Calculated properties

crystal & system & theory & remark & result \\
\hline
Pca2_1 Hf$_{0.5}$Zr$_{0.5}$O$_2$:V with 12.5% V and 3.12% charge-compensating vacancies, both on the cation sublattice & stress-free, one quasi-random Zr14Hf13V4O64 cell & r²SCAN+rVV10 & not checked against measurements; uncertain, as one strain is very soft & B$_H$ 92 GPa; arithmetic mean of the Voigt and Reuss shear moduli 44 GPa \\
bare Ru(0001) & ordered monolayer of the alcohol C12H26O (R-OH → RO* + ½ H2, R = dodecyl), 5.29 molecules per nm², 1 per cell & optB88-vdW on rev-vdW-DF2 geometries & this kind of calculation missed its lab check; such changes were mostly too negative; noisy by about 0.05 eV & work-function modification Δϕ due to the coating -2.16 eV \\
polar o-HfO$_2$ with 3.12% of the cations replaced by Ba and 1.56% of the O sites left vacant as compensation & (111) film at -2% biaxial strain, one quasi-random Hf31BaO63 cell, uniform polarization reversal with oxygen crossing the cation planes, through Pbcm & HSE06 on r²SCAN+rVV10 geometries & - & calculated E$_{gap}$ (at the transition state) 5.2 eV \\
rhombohedral GeTe & Li interstitial (Li$_\text{i}$) & r²SCAN+rVV10 with HSE06 band edges & a lower state may be missing; this method missed its lab check & highest stable defect charge state 1 e; lowest value of q among the stable charge states 0.00 e \\